First-principles data

formula  space group  functional  formation energy [eV/atom]
ordered SbBr2.5Cl0.5  P1, no. 1  r2SCAN+rVV10  -0.69
SiPS  Pnma, no. 62  r²SCAN  -0.37